compound  symmetry  method  width of hyperbolic range [eV]  mean interband ε2 from 800 to 2500 nm
Ta3Mo2B6  Cmmm, no. 65  r2SCAN  0.00  43